Calculated properties

formula  symmetry  case  method  remark  result
compressively strained SiO2/Si(001) (1.5% biaxial)  -  O atom (bonded to 2 Si at 1.59 to 1.65 Å with an angle of 163°; 1.6 Å from the defect's centre; 0.3 Å into the amorphous SiO2 from the interface) at a Si dangling bond (backed by two Si and one O) (charge +1; 1.0 Å into the Si from the interface) in a stack  DFT-HSE06  one small model of the interface  intrinsic-atomic-orbital (IAO) charge of O (ground state) -0.86 e
amorphous InGaZnO4  -  O atom (bonded to 2 Ga and 1 Zn at 1.82 to 1.94 Å), defect-free, quenched sample 7  LAK on r²SCAN geometries  such values missed their lab check; a learned potential made the glass  quadrupole coupling C_Q of ¹⁷O 3.49 MHz
alpha-aluminium oxide  R-3c  rhodium interstitial defect, net spin 0 μB at charge -1 and 1 μB at charge -2  DFT-r2SCAN  the same atoms are lower as another defect; such energies were too low in their lab check  vertical photoionization energy (electron release from charge -2) 1.95 eV; vertical emission energy if radiative (hole capture at charge -2) 5.20 eV
two-atom system of uncharged Li and Tl in free space  -  lowest electronic state found, spin-unrestricted  scalar-relativistic r²SCAN  -  net number of unpaired spins (0.125 Å apart) 2; net number of unpaired spins (0.15 Å apart) 2; net number of unpaired spins (0.2 Å apart) 2; net number of unpaired spins (0.25 Å apart) 2; net number of unpaired spins (0.3 Å apart) 2; net number of unpaired spins (0.35 Å apart) 2
loss of neutral NH2 from GaH(NH2)⁻ to form GaH⁻ in the gas phase  -  -  ωB97M-V//ωB97X-D3(BJ)  not checked against measurements  dissociation energy at 0 K 3.28 eV
CH3N(CH2)CH2CH2N(CH3)CH3(ads) on NiAl(110) with Al/Ni termination  -  -  rev-vdW-DF2  -  shortest bond from adsorbate C to surface Ni 2.01 Å; shortest bond from adsorbate N to surface Al 2.12 Å; longest C-N bond length within the adsorbate 1.52 Å; C-C bond length within the adsorbate 1.53 Å
Sr5Al9  R-3m  r2SCAN structure  r²SCAN + Boltzmann transport with a constant relaxation time  this method missed its lab check on Hall coefficients for a constant mean free path; so anisotropic that a polycrystal's value can lie far from the mean  ordinary weak-field Hall coefficient at 295 K (negative if electron-like) (field along a) 5.50 ×10⁻¹⁰ m³/C; ordinary weak-field Hall coefficient at 295 K (negative if electron-like) (field along c) 5.18 ×10⁻¹⁰ m³/C; ordinary weak-field Hall coefficient at 295 K (negative if electron-like) (averaged over directions) 5.40 ×10⁻¹⁰ m³/C
non-symmetric 77° GB on (-7 1 5)_1/(0 1 -2)_2 in TiSi2 (Strukturbericht C54)  -  with a the shortest axis and c the longest  DFT-r2SCAN  -  radius of the largest interstitial hole, to the nearest nucleus 2.16 Å
molybdenum  Im-3m  sulfur interstitial at a screw dislocation with Burgers vector b = 1/2⟨111⟩, Burgers vector 1/2⟨111⟩, line along ⟨111⟩, one defect per 8.1 Å of line  r²SCAN on PBEsol geometries  this method missed its lab check in other metals  binding energy to the dislocation (positive if they attract) 3.64 eV
elemental silicon  -  hydrogen interstitial defect complexed with a substitutional antimony impurity, net spin 0 μB at charge +2 and 1 μB at charge +1  DFT-r2SCAN  one charge is never the lowest (negative U); the pair isn't bound at some charges; from an extrapolated curve; such barriers missed their lab check, and real ones can be far lower  classical capture barrier from the configuration-coordinate curves (electron capture at charge +2) 0.63 eV
glassy Ga2O3  -  O atom (bonded to 3 Ga; 1.54 Å from the defect) at interstitial H (charge -1; as a hydroxyl; nearest metals Ga at 2.4 Å, Ga at 2.5 Å, Ga at 2.5 Å, Ga at 2.6 Å and Ga at 2.7 Å)  LAK on r²SCAN geometries  such values missed their lab check; a learned potential made the glass; metals trap two of the electrons, and in HSE06 such forms are almost never as stable as charge +1; includes a lasting rearrangement of the glass  quadrupole coupling C_Q of ¹⁷O 4.09 MHz
cubic boron monoarsenide  F-43m  chromium substitutional on boron, neutral, 3 unpaired electrons, 1e20 defects/cm³  r²SCAN + T-matrix and Boltzmann transport  this method missed its lab check; leaves out scattering by the defect's spin or reorientation; rough, as an atom is too loosely held to be harmonic  lattice thermal conductivity at 300 K (with only the defect's mass change) 359 W/(m K); lattice thermal conductivity at 300 K (with only the defect's force-constant change) 64.3 W/(m K)
sinoite (disilicon dinitride oxide)  -  hydrogen interstitial defect complexed with a nitrogen vacancy, charge +1, spin 1/2, about C1 symmetry, nucleus: Si with 1 O at 1.66 Å and 3 N at 1.71 to 1.72 Å, 3.1 Å from the atom with the most spin  DFT-HSE06  this charge is never the stable one; the isotropic part lacks core polarization  principal ²⁹Si hyperfine value (smallest in size) -13.9 MHz; principal ²⁹Si hyperfine value (middle in size) -13.9 MHz; principal ²⁹Si hyperfine value (largest in size) -18.3 MHz
an isolated pair of neutral Zr and La atoms  -  lowest electronic state found, spin-unrestricted  scalar-relativistic r²SCAN  -  expectation value of S² (2.4 Å apart) 1.09
HfAl  Cmcm  off-center Cl on Hf's site  DFT-r2SCAN  not checked against measurements  formation energy relative to that of Cl's most stable site (extreme Hf-rich limit, where a native defect costs no energy) 2.83 eV; formation energy relative to that of Cl's most stable site (extreme Al-rich limit, where a native defect costs no energy) 0.16 eV; formation energy relative to that of Cl's most stable site (chemical potentials midway between their two extremes) 1.49 eV
ruthenium metal  P63/mmc  in uniaxial strain normal to (0001), lateral lattice held  DFT-r2SCAN  past the first instability in r2SCAN  volume change (at 9% tensile strain) 9.0 %; volume change (at 12% tensile strain) 12.0 %; volume change (at 15% tensile strain) 15.0 %; volume change (at 18% tensile strain) 18.0 %; volume change (at 21% tensile strain) 21.0 %; volume change (at 24% tensile strain) 24.0 %
bare TiN(100) surface  -  surface Ti atom (bonded to H and 5 N; 0.1 Å below the adsorbate-free surface's top heavy atom; one of 2 alike) beside intact adsorbed SiH3(NiPr2), coverage 0.86 per nm²  r²SCAN+rVV10  -  bond length Ti-H 1.95 Å; shortest bond length Ti-N 2.03 Å; longest bond length Ti-N 2.21 Å
amorphous HfO2 with 6.7×10¹⁴ OH/cm²  -  ethanol adsorbed, 1.19 nm² cell  optB88-vdW//r²SCAN+rVV10  not checked against measurements; one patch of a glass that a learned potential made  molecular adsorption energy (negative if bound) -1.20 eV
rhodium in place of an nickel atom in amorphous Ni50Zr50  -  mean over sites  PBEsol on r²SCAN geometries  not checked against measurements; a learned potential made the glass; only 2 sites gave a value  substitution energy (against bulk Rh and bulk Ni) -0.62 eV
single aluminum adatom on the aluminum-terminated (100) face of CsCl-structured ScAl  -  ideal cut, lowest-energy termination  DFT-PBEsol  the same calculation in r2SCAN missed its lab check on pure metals' adatoms  migration barrier 0.25 eV; activation energy of diffusion, formation plus migration (stoichiometric crystal at 300 °C) 1.31 eV
polar orthorhombic (Pca21) Hf0.5Zr0.5O2 with Ce on 6.25% of the cation sites  -  (111) film at -1% biaxial strain, one quasi-random Hf15Zr15Ce2O64 cell, single domain, axis 1 the long one and 3 along the polarization as counted from fluorite  r²SCAN+rVV10  not checked against measurements  piezoelectric constant d33,f of a clamped film (along its normal) -3.13 pm/V
uncovered Mo(110) compared with a SiOCH surrogate, methylated amorphous SiO2 carrying 2.8 Si-bound CH3 and 1.4 OH per nm²  -  initial uptake of bis(ethylcyclopentadienyl)ruthenium after the inhibitor 3-hexyne (100 Pa; a full layer wherever it stays), precursor at 10 Pa  transition-state theory on rev-vdW-DF2//r²SCAN+rVV10 (no better than guessing on published processes)  this method missed its lab check on sticking probabilities; first steps on ideal surfaces, not a film's selectivity; one patch of a glass that a learned potential made; the slab may have a lower form; this approach missed its lab check on selectivity; uptake on Mo(110) is rough; uptake on SiOCH may be too high  log10 of the uptake rate on Mo(110) over that on SiOCH (250 °C) 0.5; log10 of the uptake rate on Mo(110) over that on SiOCH (350 °C) -0.3
α-As2Te3  C2/m  Ge on Te's site, on the 4i site with 3 As neighbours at a mean 2.80 Å  DFT-HSE06  this charge state isn't settled  distance from the Ge atom to its nearest neighbour, As (charge +2) 2.51 Å; displacement of the Ge atom from the lattice site (charge +2) 1.46 Å; distance from the Ge atom to its nearest neighbour, As (charge -2) 2.51 Å; displacement of the Ge atom from the lattice site (charge -2) 0.24 Å
H-atom loss on electron ionization of gaseous CHFI (products: CFI⁺ + H + 2 e⁻)  -  -  ωB97M-V//ωB97X-D3(BJ)  not checked against measurements  thermochemical threshold energy at 0 K 12.65 eV